Computed values

* Ir4SbAs3Se4 (space group R3): SCAN (remark: doubtful: it includes the strain energy of another functional's geometry) mixing enthalpy with respect to P213 IrSbSe and P213 IrAsSe 24.67 meV/atom